Computed values

Crystal  System  Method  Remark  0 K thermochemical threshold energy [eV]
gas-phase dissociative ionization e⁻ + SbMe2(NiPr2) → SbMe(NiPr2)⁺ + CH3 + 2 e⁻  -  r²SCAN-D4//ωB97X-D3(BJ)  not checked against measurements  8.35
gas-phase dissociative electron attachment e⁻ + MgCp(OtBu) → MgCp⁻ + OtBu  -  ωB97M-V//ωB97X-D3(BJ)  not checked against measurements  3.17
gas-phase dissociative ionization e⁻ + Te(NH2)(NHtBu) → Te(NHtBu) + NH2⁺ + 2 e⁻  -  ωB97M-V//ωB97X-D3(BJ)  not checked against measurements  13.35
gas-phase dissociative electron attachment e⁻ + Zr(OMe)4(NCMe) → Zr(OMe)4⁻ + MeCN  NCMe: acetonitrile  B2GP-PLYP-D3(BJ)//ωB97X-D3(BJ)  not checked against measurements  0.92
gas-phase dissociative ionization e⁻ + CoH(cod) → Co(cod) + H⁺ + 2 e⁻  cod: 1,5-cyclooctadiene  PBE0-D3(BJ)//ωB97X-D3(BJ)  not checked against measurements; a ground state's spin is unsure  16.25
gas-phase dissociative ionization e⁻ + TeCl(NHtBu) → Te(NHtBu)⁺ + Cl + 2 e⁻  -  r²SCAN-D4//ωB97X-D3(BJ)  not checked against measurements; a ground state's spin is unsure  10.18
gas-phase dissociative ionization e⁻ + La(OH)(OEt)2 → La(OEt)2⁺ + OH + 2 e⁻  -  r²SCAN-D4//ωB97X-D3(BJ)  not checked against measurements  9.70
dissociative electron attachment to gas-phase MgCl(NiPr2) yielding Cl⁻ and Mg(NiPr2)  -  PBE0-D3(BJ)//ωB97X-D3(BJ)  not checked against measurements  1.30
gas-phase dissociative electron attachment e⁻ + Ge(hmds)(OH) → Ge(OH)⁻ + hmds  hmds: bis(trimethylsilyl)amido  B2GP-PLYP-D3(BJ)//ωB97X-D3(BJ)  not checked against measurements  3.53
O⁻ formation by electron-impact ion-pair dissociation of WOCl4(THF) vapour, with WCl4(THF)⁺ as the counter-ion  thf: tetrahydrofuran  r²SCAN-D4//ωB97X-D3(BJ)  not checked against measurements  11.78
gas-phase dissociative ionization e⁻ + AsH(OiPr)2 → As(OiPr)2 + H⁺ + 2 e⁻  -  CCSD(T)//ωB97X-D3(BJ)  not checked against measurements  16.54
gas-phase dissociative ionization e⁻ + HfMe(NMe2) → HfMe + NMe2⁺ (rearranged) + 2 e⁻  -  PBE0-D3(BJ)//ωB97X-D3(BJ)  not checked against measurements; the spin-orbit correction may lower a closed shell slightly too much  9.78